Simulation summary

The (112̄0) facet of lead(II) sulfide (PbS) (No. 194) (8.1 Å thick film) was studied in r²SCAN, where its mean distance to the closest neighbouring atom equals 2.761 Å, its geometric slab thickness excluding atomic radii equals 6.076 Å and its min. internuclear distance equals 2.750 Å.

F substituting for O (site 8 of 8) in HfNbTi2O8 (Pmm2) (1 in 16) was studied in LDA, where its average DOS within approximately ±0.4 eV of the Fermi level equals 0.341 states/eV per atom.

The (100) facet of Ni₇Al (No. 139) (7.0 Å thick film) was studied in r²SCAN, where its mean distance to the closest neighbouring atom equals 2.415 Å, its geometric slab thickness excluding atomic radii equals 5.318 Å and its min. internuclear distance equals 2.388 Å.

Within HSE06, Zn substituting for Cu (Zn_Cu) (next to 6 Cu, 3 Mg and 3 Sr) in SrMg₃Cu₈ (No. 156) (1 of 24 replaced) is found to have an average DOS within approximately ±0.4 eV of the Fermi level of 0.321 states/eV per atom.

Within SCAN+rVV10, Sc₄N₂Se₃ (No. 12) is found to have an electron effective mass of 0.79 m₀.

Within r²SCAN, a neutral Se-site vacancy (V_Se) (site 2 of 3) in HfTiSe₃Te (No. 6) (supercell size: 24 atoms, reference: pure elements) (remark: doubtful: it includes the strain energy of another functional's geometry) is found to have a formation energy of 2.84 eV.

Neutral antisite Al on the Ga sublattice (Al_Ga) (next to 4 N) in Ga₂Al₆N₇P (No. 156) (supercell size: 48 atoms, reference: pure elements) was studied in HSE06 (remark: doubtful: it includes the strain energy of another functional's geometry), where its formation energy equals -1.84 eV.

Within WC, the (111) facet of PdZn₃ (No. 221) (8.8 Å thick film) is found to have an average DOS within approximately ±0.2 eV of the Fermi level of 0.465 states/eV per atom.

Within LDA, neutral antisite Ru on the Be sublattice (Ru_Be) (site 1 of 2) in Be₂Ru (No. 194) (Be-rich limit, 36-atom supercell) (remark: doubtful: it includes the strain energy of another functional's geometry) is found to have a formation energy of 2.59 eV.

Within r²SCAN, S substituting for Br (S_Br) (next to 2 In and 4 K) in K₄InBr₅ (No. 87) (1 of 20 replaced) is found to have a theoretical largest gap near EF of 2.241 eV and a theoretical energy of the lowest unoccupied state relative to the highest occupied state of 0.417 eV.

YNi₄Ga₂Al (No. 166) was studied in PBEsol, where its average DOS within approximately ±0.2 eV of the Fermi level equals 0.484 states/eV per atom, its shear modulus (VRH average) equals 55.49 GPa, its Young's modulus (Voigt–Reuss–Hill average) equals 145.7 GPa, its elastic stiffness coefficient c11 equals 240.6 GPa, its elastic stiffness coefficient c12 equals 115.9 GPa and its elastic stiffness coefficient c13 equals 85.59 GPa.

Within PET-OMat-S (machine-learned potential), the (010) facet of Sc₆ZnSe₅ (No. 12) (5.7 Å thick film) is found to have a surface energy σ of 0.85 J m⁻².

Within rMS-RPBEl, a neutral Zr-site vacancy (V_Zr) (12-fold site) in Zr₃Ni₂Si₄ (No. 12) (supercell size: 27 atoms, reference: pure elements) (remark: doubtful: it includes the strain energy of another functional's geometry) is found to have a formation energy of 4.16 eV.

The (101) facet of La₄Sc (No. 139) (3.6 Å thick film) was studied in LDA (remark: doubtful: it includes the strain energy of another functional's geometry), where its surface energy σ equals 1.13 J m⁻².

Within PBEsol, ScZrAl (No. 107) is found to have a bulk elastic modulus of 89 GPa.

Within HISS, the (100) facet of Ca₄ZnO₅ (No. 79) (11.0 Å thick film) is found to have a theoretical direct band gap of 4.481 eV.

Within r²SCAN, a neutral B-site vacancy (V_B) (next to 1 N) in GaB₂NAs₂ (No. 156) (supercell size: 54 atoms, reference: pure elements) (remark: doubtful) is found to have a formation energy of 2.32 eV.

Ta₂NbW₉ (No. 71) was studied in PBEsol, where its aggregate shear-wave velocity VS equals 2.680 km/s and its Debye temperature ΘD from the average sound velocity equals 353.5 K.

Sc₅CN₄ (No. 87) was studied in HSE06, where its theoretical band gap equals 0.00 eV.

Pt₈ZrSn₇ (No. 187) (dopants far apart) was studied in HSE06 (remark: doubtful: it includes the strain energy of another functional's geometry), where its defect–defect interaction energy (negative if attractive) equals 0.513 eV.

Within HSE06, Fe₂Au₄Pd₃ (No. 12) is found to have an average volume per atom of 16.0 A^3/atom.

Within HSE06, Ga₄AlN₂As₃ (No. 160) is found to have an average DOS within approximately ±0.4 eV of the Fermi level of 0.048 states/eV per atom.

Within HSEsol, the (110) surface of In2GaAs3 (C2221) (5.7 Å film) is found to have a valence band maximum below the vacuum level of 4.76 eV.

Within PBEsol, Cr substituting for Ge in Y5Ge3 (P63/mcm) (1 in 12) (remark: doubtful) is found to have a total magnetic moment per cell of 2.709 μB.